Calculated properties

Compound	Space group	Functional	Intensity reflection coefficient at 450 nm [%]	Intensity reflection coefficient at 550 nm [%]	Intensity reflection coefficient at 633 nm [%]	Intensity reflection coefficient at 650 nm [%]
Sr2Pd3InGe4	P-4m2	DFT (r2SCAN)	40	52	56	56